Simulation summary

| crystal | symmetry | method | vacuum work function [eV] |
|---|---|---|---|
| CsRh2Pb2 (001) surface | I4/mmm, No. 139 | DFT-PBE | 1.27 |
| CeP2 (010) surface | P2_1/c, No. 14 | r2SCAN+rVV10 | 3.69 |